Calculated properties

With GGA-PBEsol, we obtain for Mg4ZnO5 (magnesium zinc oxide) (space group I4/mmm) (+1.2% biaxial strain in the (001) plane) a ΔE vs. the undeformed cell of 2.362 meV/atom and an average in-plane stress (tensile positive) of 3.508 GPa.
Calculations on Sr3CaO4 (space group Pm-3m) (-0.5% uniaxial strain along [001]) with rigid-ion Morse (force field) yield a ΔE vs. the undeformed cell of 0.229 meV/atom and a tension-positive uniaxial stress of -0.914 GPa.
With GGA-PBEsol, we obtain for CdSiN2 (space group I-42d) (-1.5% biaxial strain in the (001) plane) a ΔE vs. the undeformed cell of 3.695 meV/atom and an average in-plane stress (tensile positive) of -3.372 GPa.
With GFN1-xTB (tight binding), we obtain for In5NP2As2 (space group R3m) (-1.6% biaxial strain in the (0001) plane) a ΔE vs. the undeformed cell of 4.187 meV/atom and an average in-plane stress (tensile positive) of -1.664 GPa.